Simulation summary

SG4 gives Zr3TiV8N4 (space group I4mm) a near-Fermi-level density of states (DOS, window half-width ≈ 0.4 eV) of 0.830 states/eV per atom and an enthalpy of mixing ΔH$_{mix}$ from the P4/nmm end members TiV$_{2}$N and ZrV$_{2}$N of 21.41 meV atom⁻¹.

GGA-PBEsol predicts that a (0001) film of Co (about 10 Å thick, with Rh for the outermost Co) has a total magnetic moment per atom of 1.16 Bohr magnetons per atom.

HISS gives trigonal InSiTe$_{3}$ (space group P$\bar{3}$1m) a theoretical largest eigenvalue gap in the neighborhood of the Fermi level of 1.257 eV and a theoretical energy gap between occupied and unoccupied states of 1.257 eV.

HSE06 gives a neutral vacant Mo site ($\mathrm{Va_{Mo}}$) (site 1 of 3) in monoclinic Mo$_{2}$N$_{3}$ (space group Cm) (N-rich case, periodic cell with 30 atoms) (remark: doubtful: it includes the strain energy of another functional's geometry) an energy of formation of 6.41 eV.

HSE06 gives a (11$\bar{2}$0)-oriented hexagonal ordered Sc$_{2}$In$_{0.5}$Ga$_{0.5}$N surface (space group P$\bar{6}$m2) (film 8.0 angstroms in thickness) a near-Fermi-level density of states (DOS, window half-width ≈ 0.2 eV) of 0.441 states/eV per atom.

r²SCAN predicts that a Pt-on-Cu substitution ($\mathrm{Pt_{Cu}}$) in tetragonal ZrRh$_{2}$Cu (space group P4/mmm) (substituted fraction x = 1/8) has a substitution energy E$_{sub}$ of -0.78 eV.

HSE06 predicts that tetragonal Cu$_{4}$In$_{5}$Sn$_{3}$ (space group I$\bar{4}$2m) has a near-Fermi-level density of states (DOS, window half-width ≈ 0.4 eV) of 0.299 states/eV per atom.

HSE06 gives a Bi-on-Sc substitution ($\mathrm{Bi_{Sc}}$) (next to 3 Sb, 2 Sc and 3 Te) in hexagonal Sc$_{10}$Sb$_{3}$Te$_{3}$ (space group P$\bar{6}$2m) (substituted fraction x = 1/20) a substitution energy E$_{sub}$ of 1.94 eV.